compound, symmetry, functional, result
tin disulfide, "R-3m, rhombohedral", r2SCAN+rVV10, elastic compliance sum S11 + S12 at 0 K 6.24 1/TPa; s13(0 K) -2.49 1/TPa; s33(0 K) 39.0 1/TPa
Hf3Si2, P4/mbm, DFT-r2SCAN, elastic compliance sum S11 + S12 at 0 K 3.56 1/TPa; s13(0 K) -1.65 1/TPa; s33(0 K) 6.30 1/TPa
La7Mo7O30, R-3, r2SCAN+U, elastic compliance sum S11 + S12 at 0 K 4.56 1/TPa; s13(0 K) -1.15 1/TPa; s33(0 K) 4.45 1/TPa
ZrGe2, Cmcm, DFT-r2SCAN, s11(0 K) 5.92 1/TPa; s22(0 K) 7.00 1/TPa; s33(0 K) 5.12 1/TPa; s12(0 K) -1.78 1/TPa; s13(0 K) -1.47 1/TPa; s23(0 K) -1.37 1/TPa
CrB-type CaSi, Cmcm, DFT-r2SCAN, s11(0 K) 10.8 1/TPa; s22(0 K) 11.1 1/TPa; s33(0 K) 8.74 1/TPa; s12(0 K) -2.49 1/TPa; s13(0 K) -1.91 1/TPa; s23(0 K) -1.86 1/TPa
manganese tetraboride, "Pnnm, orthorhombic", DFT-r2SCAN, s11(0 K) 1.95 1/TPa; s22(0 K) 1.12 1/TPa; s33(0 K) 2.02 1/TPa; s12(0 K) -0.13 1/TPa; s13(0 K) -0.36 1/TPa; s23(0 K) -0.15 1/TPa
ordered Mg0.25Zn0.75O, "Pmn21, orthorhombic", DFT-r2SCAN, s11(0 K) 8.15 1/TPa; s22(0 K) 8.16 1/TPa; s33(0 K) 7.44 1/TPa; s12(0 K) -3.49 1/TPa; s13(0 K) -2.40 1/TPa; s23(0 K) -2.40 1/TPa
Mg2VO4, I41/amd, r2SCAN+U, elastic compliance sum S11 + S12 at 0 K 3.49 1/TPa; s13(0 K) -1.35 1/TPa; s33(0 K) 4.52 1/TPa